Simulation summary

| formula | space group | system | method | density of states within about 0.4 eV of the Fermi level [states/eV per atom] | spin polarisation near the Fermi level [%] | net spin moment of the cell [μB] | largest spin moment on one atom [μB] |
|---|---|---|---|---|---|---|---|
| CaV<sub>4</sub>O<sub>10</sub> | Pm, No. 6 | Cr<sub>V</sub> (site 2 of 4), substituted fraction x = 1/8 | r2SCAN meta-GGA | 0.173 | 35.06 | 1.54 | 0.884 |